* HfF4(-111), reaction HfH3* + F* + H2(g) → HfH4* + HF(g) at a top Hf atom (originally bonded to 6 F), 1.78 nm² cell: rev-vdW-DF2//r²SCAN+rVV10 (remark: not checked against measurements) ligand-uptake reaction energy 2.14 eV
* bare NiO(100), reaction Ni(tfac)* + Htfac(g) → Ni(tfac)2* + H* (on O) (tfac = trifluoroacetylacetonate) at a top Ni atom (originally bonded to 5 O), 1.38 nm² cell: HSE06-D3(BJ)//r²SCAN+rVV10 (remark: not checked against measurements; crowded by its periodic images) ligand-uptake reaction energy -1.29 eV
* β-PbF2(111), reaction Pb(acac)* + F* + Sn(acac)2(g) → Pb(acac)2* + SnF(acac)(g) at a top Pb atom (originally bonded to 7 F), 1.35 nm² cell: RPBE//r²SCAN+rVV10 (remark: not checked against measurements; a state may be metastable; may include a rearrangement of the surface) ligand-uptake reaction energy -0.15 eV
* fluorinated (1̄11) facet of m-ZrO₂ carrying 18.0 F per square nanometre, reaction Zr(CH3COO)3* + F* + CH3COOH(g) → Zr(CH3COO)4* + HF(g) at a top Zr atom (originally bonded to 6 F; already out on the surface, 6.4 Å from its lattice site), for a reconstructed variant of the surface, lateral cell area 1.33 nm²: r²SCAN+rVV10 (remark: not checked against measurements; includes a rearrangement of the surface; the surface has many rebuilt forms, and lower ones may exist; the surface is metastable, as it has a lower form) ligand-uptake reaction energy 0.10 eV
* fluorinated α-Al₂O₃ (0001) surface with an F coverage of 10.2 nm⁻², reaction Al(CH3COO)* + F* + CH3COOH(g) → Al(CH3COO)2* + HF(g) at a top Al atom (originally bonded to 3 F and 3 O), for a reconstructed variant of the surface, lateral cell area 1.37 nm²: ωB97M-V//r²SCAN+rVV10 (remark: not checked against measurements; the surface has many rebuilt forms, and lower ones may exist) ligand-uptake reaction energy -0.61 eV
* α-AlF3(01-12) at its sixfold site, reaction Al* + DME(g) → Al(DME)* (DME = 1,2-dimethoxyethane) at a top Al atom (originally bonded to 6 F), 1.92 nm² cell: r²SCAN+rVV10 (remark: not checked against measurements) ligand-uptake reaction energy -2.76 eV
* CuCl₂(001) surface, reaction Cu(OH)* + Cl* + H2O(g) → Cu(OH)2* + HCl(g) at a top Cu atom (originally bonded to 4 Cl), surface unit cell of 1.67 nm²: HSE06-D3(BJ)//r²SCAN+rVV10 (remark: not checked against measurements; a lower magnetic state may exist) ligand-uptake reaction energy 0.56 eV
* fivefold site on the (011̄2) surface of GaF₃, reaction GaBr* + F* + HBr(g) → GaBr2* + HF(g) at a top Ga atom (originally bonded to 5 F), surface unit cell of 2.01 nm²: rev-vdW-DF2//r²SCAN+rVV10 (remark: not checked against measurements; a state may be metastable) ligand-uptake reaction energy 0.14 eV
* CaF₂(111) surface, reaction Ca(NMe2)* + F* + HNMe2(g) → Ca(NMe2)2* + HF(g) at a top Ca atom (originally bonded to 7 F), surface unit cell of 1.52 nm²: HSE06-D3(BJ)//r²SCAN+rVV10 (remark: not checked against measurements; a state may be metastable) ligand-uptake reaction energy 2.06 eV
* LaCl₃(101̄0) surface, reaction La(CF3COO)* + Cl* + CF3COOH(g) → La(CF3COO)2* + HCl(g) at a top La atom (originally bonded to 8 Cl), surface unit cell of 1.96 nm²: r²SCAN+rVV10 (remark: not checked against measurements) ligand-uptake reaction energy -0.23 eV
* a-SiO₂, 1.4 free OH per square nanometre, reaction Si(acac)* + Hacac(g) → Si(acac)2* + H* (on O) at a top Si atom (originally bonded to 4 O), surface unit cell of 1.45 nm²: HSE06-D3(BJ)//r²SCAN+rVV10 (remark: not checked against measurements; a state may be metastable; another Si also takes a fifth neighbour, which the equation doesn't show; crowded by its periodic images; one patch of a glass that a learned potential made; the site is in a strained three-membered ring; the surface is metastable, as it has a lower form) ligand-uptake reaction energy -0.62 eV
* fivefold site on the (100) surface of ScF₃, reaction Sc* + NMe3(g) → Sc(NMe3)* at a top Sc atom (originally bonded to 5 F), surface unit cell of 1.62 nm²: r²SCAN+rVV10 (remark: not checked against measurements; includes a rearrangement of the surface) ligand-uptake reaction energy -1.79 eV
* β-ZrF₄(100) bearing one additional ZrF₄ unit, reaction Zr(OiPr)2* + F* + iPrOH(g) → Zr(OiPr)3* + HF(g) at the added Zr atom (originally bonded to 6 F), surface unit cell of 1.54 nm²: ωB97M-V//r²SCAN+rVV10 (remark: not checked against measurements; a state may be metastable) ligand-uptake reaction energy 0.39 eV
* HfF₄(1̄11) surface, reaction Hf* + F* + HNMe2(g) → Hf(NMe2)* + HF(g) at a top Hf atom (originally bonded to 6 F), surface unit cell of 1.78 nm²: RPBE//r²SCAN+rVV10 (remark: not checked against measurements) ligand-uptake reaction energy 1.20 eV
* SnF₄(001) surface, reaction SnH* + F* + SiH4(g) → SnH2* + SiH3F(g) at a top Sn atom (originally bonded to 6 F), surface unit cell of 1.65 nm²: r²SCAN+rVV10 (remark: not checked against measurements; a state may be metastable) ligand-uptake reaction energy -0.59 eV
* fluorinated (110)-oriented rutile SnO₂ with a surface fluorine concentration of 9.3 atoms nm⁻², reaction Sn(CH3)2* + F* + Al(CH3)3(g) → Sn(CH3)3* + AlF(CH3)2(g) at a top Sn atom (originally bonded to 5 O and 1 F), surface unit cell of 1.29 nm²: ωB97M-V//r²SCAN+rVV10 (remark: not checked against measurements; a state may be metastable; sensitive to the slab's thickness) ligand-uptake reaction energy -0.68 eV